DFT results

r²SCAN+U gives WRb3F8 (Cmc2_1, no. 36) a volume per atom of 17.3 Å3/atom.
HSE gives K3CrS4 (Fmm2) a computed minimum direct energy gap of 1.19 eV.
r²SCAN gives Ga3Zn4AgBa2 (P-4m2, no. 115) (remark: metallic, and in good metals electrons carry most of the heat) a ratio of bulk modulus to shear modulus of 1.97, a longitudinal speed of sound of 3.72 km/s, a shear wave velocity of 2.04 km/s, an average speed of sound of 2.28 km/s, a Debye temperature (ΘD) of 241 K and a minimum lattice thermal conductivity of 0.55 W/(m·K).
r²SCAN+rVV10 gives EuAgK2Cl6 (R-3m, no. 166) a computed energy gap of 0.00 eV.
r²SCAN predicts that GaAu3Cu4 (Immm, no. 71) has a CIE L* of 84, an a* of 5, a CIELAB b* (+ yellow, − blue) of 9 and a CIELAB chroma of 10.
r²SCAN+rVV10 gives K3Pu2SbTe6 (C2/m) a VB1–VB2 splitting in the spin channel of the VBM of 0.00 eV.
r²SCAN predicts that PaSmSr2O6 (P2_1/c, no. 14) has a volume per atom of 16.0 Å3/atom.
r²SCAN+rVV10 shifted to the HSE06 gap gives Bi2TeSeI2 (Pm) a computed onset energy in excess of the band gap Eg of 0.31 eV, a lowest photon energy with direct absorption coefficient α_dir ≥ 10 μm⁻¹ of 2.54 eV, an α_dir(589 nm) of 0.89 per μm and an ideal solar cell efficiency η (thickness L = 0.5 μm, direct absorption) of 17.5 %.
r²SCAN gives Yb2CaO4 (Pnma, no. 62) a magnetic moment of 0.29 μB per atom.
r²SCAN gives RuNiMg2Ge2 (Ibam, no. 72) a Ni–Ge nearest-neighbor distance of 2.43 Å, a Ru–Ge nearest-neighbor distance of 2.46 Å and a Mg–Ge nearest-neighbor distance of 2.75 Å.
r²SCAN gives Li2KAsO4 (I-42m, no. 121) a valence-band hole effective mass within the ab plane of 4.2 m₀ and a hole effective mass along c of 8.0 m₀.
r²SCAN gives Al3Pt7 (C2/m, no. 12) an unscreened Drude plasma frequency ħω_p of 3.45 eV, a lowest principal unscreened plasma frequency of 3.06 eV, a lowest plasmon frequency of 20.68 eV, a solar absorptance of an opaque sample of 41 %, a visible light transmittance of a 10 nm film of 19 % and a width of the hyperbolic region of 0.00 eV.
r²SCAN gives Ga6Au3Ca2 (P-62m, no. 189) a width of the hyperbolic region of 0.00 eV and a mean imaginary part of the interband dielectric function from 800 to 2500 nm of 51.
r²SCAN predicts that Zn2ScY6 (C2/m, no. 12) has a Sc–Zn nearest-neighbor distance of 2.93 Å and an Y–Zn nearest-neighbor distance of 3.00 Å.
r²SCAN gives Ag2TeO4 (Pbam, no. 55) a 2p orbital population per O atom (occupied states) of 5.0 and a barycentre of the filled part of the O 2p band referenced to the Fermi energy of -3.81 eV.
r²SCAN predicts that Yb2PdB2O6 (P-1, no. 2) has a largest local spin moment inside an integration sphere of 0.70 Bohr magnetons.
r²SCAN+rVV10 shifted to the HSE06 gap gives Tl3FrBr4 (Cmmm, no. 65) a lowest photon energy with direct absorption coefficient α_dir ≥ 1 μm⁻¹ of 3.47 eV, a computed onset energy in excess of the band gap Eg of 0.10 eV, a lowest photon energy with direct absorption coefficient α_dir ≥ 10 μm⁻¹ of 4.07 eV, an α_dir(589 nm) of 0.00 per μm and an ideal solar cell efficiency η (thickness L = 0.5 μm, direct absorption) of 1.3 %.
r²SCAN+U predicts that Am4Cr3MgO12 (P-1, no. 2) has a 2p orbital population per O atom (occupied states) of 4.9 and a barycentre of the filled part of the O 2p band referenced to the Fermi energy of -3.99 eV.
r²SCAN shifted to the HSE06 gap gives SrWON2 (P1) a static index of refraction (electronic only) of 2.87, a high-frequency dielectric constant ε∞ of 8.24, an index of refraction at 589 nm of 3.13, a long-wavelength Δn of 0.259, a birefringence Δn at 589 nm of 0.402 and a lowest photon energy with direct absorption coefficient α_dir ≥ 1 μm⁻¹ of 1.63 eV.
r²SCAN predicts that AuIr2La5 (I4/mcm, no. 140) has an intraband plasma frequency of 2.45 eV, an RMS Fermi velocity of 2.37 ×10⁵ m/s, an electrical resistivity times electron MFP of 21.9 ×10⁻¹⁶ Ω m², a minimum unscreened plasma frequency of 2.34 eV, a ħω_p (max) of 2.50 eV and a ρλ along the most favorable axis of 21.3 ×10⁻¹⁶ Ω m².
r²SCAN gives Zr2Ni2Si3 (Cmcm) a Vzz(Ni) of 2.32 ×10²¹ V/m², an EFG asymmetry (Ni) of 0.52, a magnitude of CQ(Ni) of 9.08 MHz and a Ni NQR frequency ν_NQR (highest line) of 4.74 MHz.
r²SCAN gives Pd3Se2 (R32) a real part ε1 of the complex permittivity for 633 nm light of -3.9 and an ε2 at 633 nm of 16.
HSE predicts that Sn2BF7 (Pnma, no. 62) has a computed minimum direct energy gap of 5.41 eV, a computed band gap in the presence of spin-orbit coupling of 5.37 eV and a computed minimum direct band gap with spin-orbit coupling of 5.37 eV.
r²SCAN gives Pd2BaS4 (P2_1/m, no. 11) a C46 of -4.2 GPa.
r²SCAN gives Zn23Sc6Si (Fm-3m, no. 225) a modulus of elasticity in shear of 48.1 GPa, an elastic modulus of 123 GPa, a Poisson's ratio (μ) of 0.28, a calculated density of 6.42 g/cc, an incompressibility K of 94.4 GPa and an elastic anisotropy index Aᵁ of 1.1.
r²SCAN predicts that Pd4Lu3 (R-3, no. 148) has an ε2^inter(3 eV) of 9.5 and an ε2^inter(5 eV) of 7.1.
r²SCAN predicts that Hf3Cu (P4/mmm) has a bulk elastic modulus of 119 GPa.
r²SCAN+U shifted to the HSE06 gap predicts that Zn2MnP2O8 (P-1, no. 2) has a lowest photon energy with direct absorption coefficient α_dir ≥ 1 μm⁻¹ of 6.02 eV, a computed onset energy in excess of the band gap Eg of 1.70 eV, a lowest photon energy with direct absorption coefficient α_dir ≥ 10 μm⁻¹ of 7.04 eV, an α_dir(589 nm) of 0.00 per μm and an ideal solar cell efficiency η (thickness L = 0.5 μm, direct absorption) of 0.0 %.
r²SCAN gives SrMg2In2 (I4/mmm) a volume per atom of 28.1 Å3/atom.
r²SCAN+U gives SrMoF7 (P21) a local magnetic moment on Mo of 0.55 Bohr magnetons.
r²SCAN predicts that K4Au3I (R-3m) has a Vzz(I) of -0.67 ×10²¹ V/m², an EFG asymmetry (I) of 0.00, a magnitude of CQ(I) of 11.2 MHz and an I NQR frequency ν_NQR (highest line) of 3.36 MHz.
r²SCAN predicts that Sn7Cu4S16 (R3m, no. 160) has a calculated density of 4.64 g/cc. In the lab, Sn7Cu4S16 (trigonal, R-3m) shows a density of 4.697 g/cm³ (single crystal, calculated from X-ray cell).